{"compound": "Sr₂CuTeO₆", "space_group": "I4/m, tetragonal", "method": "r2SCAN+U", "calculated Kane energy at the minimum direct band gap [eV]": 0.00, "calculated offset of the absorption edge above Eg [eV]": 0.20, "birefringence value (Δn) at λ = 589 nm": 0.183, "refractive index n (λ = 589 nm)": 2.27}
{"compound": "pseudobrookite-type CoTi₂O₅", "method": "r2SCAN+U", "calculated Kane energy at the minimum direct band gap [eV]": 0.00, "calculated offset of the absorption edge above Eg [eV]": 0.43, "birefringence value (Δn) at λ = 589 nm": 0.157, "refractive index n (λ = 589 nm)": 2.46}
{"compound": "wurtzite ZnS", "space_group": "P6₃mc, hexagonal", "system": "gap: G0W0, wavelength: 589, thickness: 500", "method": "r2SCAN meta-GGA", "calculated Kane energy at the minimum direct band gap [eV]": 7.08}
{"compound": "CdIn₂Se₄", "space_group": "I4̄2m, tetragonal", "method": "r2SCAN meta-GGA", "calculated Kane energy at the minimum direct band gap [eV]": 5.21}
{"compound": "Ag2HgSiTe4", "space_group": "I-4", "method": "r2SCAN+rVV10", "calculated Kane energy at the minimum direct band gap [eV]": 9.25}
{"compound": "CuIn₂PS₂", "space_group": "I4̄m2, tetragonal", "method": "r2SCAN meta-GGA", "calculated Kane energy at the minimum direct band gap [eV]": 1.36}
{"compound": "Magnéli phase V₉O₁₇", "method": "r2SCAN+U", "calculated Kane energy at the minimum direct band gap [eV]": 0.00, "calculated offset of the absorption edge above Eg [eV]": 0.29, "birefringence value (Δn) at λ = 589 nm": 0.466, "refractive index n (λ = 589 nm)": 2.40}
{"compound": "Ba2ZnSb2", "space_group": "Ibam", "method": "r2SCAN+rVV10", "calculated Kane energy at the minimum direct band gap [eV]": 0.00}
{"compound": "ScO₂", "space_group": "C2/m, monoclinic", "method": "r2SCAN meta-GGA", "calculated Kane energy at the minimum direct band gap [eV]": 0.05}
{"compound": "Cs2NaNbSe4", "space_group": "Fddd", "method": "r2SCAN+rVV10", "calculated Kane energy at the minimum direct band gap [eV]": 0.01}
{"compound": "RbLiBeTe₂", "space_group": "Cmme, orthorhombic", "system": "gap: HSE06, wavelength: 589, thickness: 500", "method": "r2SCAN+rVV10", "calculated Kane energy at the minimum direct band gap [eV]": 0.00}
{"compound": "Ge₄SeS₃", "space_group": "P1̄, triclinic", "system": "gap: HSE06, wavelength: 589, thickness: 500", "method": "r2SCAN+rVV10", "calculated Kane energy at the minimum direct band gap [eV]": 0.25}